Simulation summary

r2SCAN predicts that MgAg4 (I4/m) has a formation energy of -0.10 eV atom⁻¹.